DFT results

C2BiO3 (C2/m)
functional: GW (G0W0 from HSE06)
theoretical Eg: 4.53 eV

Cs2AgAuCd2Se4 (C2/m, no. 12)
functional: DD-r²SCANH
theoretical Eg: 3.30 eV

Mg6CdO7 (I4/mmm, no. 139), keeping the Mg6ZnO7 lattice
functional: HSE06
theoretical Eg: 3.27 eV

ordered Ga0.75Al0.25P (R3m, no. 160), uniaxial [0001] strain of -2.4%
functional: PBEsol
theoretical Eg: 1.23 eV